reaction Ru(dmbd)* + O* → Ru* + CH3C(CH2)C(CH3)CH2O* on Ru(10-15), dmbd: 2,3-dimethylbutadiene
functional: optB88-vdW//rev-vdW-DF2
remark: the same calculation in rev-vdW-DF2 missed its lab check; the saddle is only one stage's, and another may be higher; DFT didn't follow the whole path
activation energy relative to the separately adsorbed reactants: 2.21 eV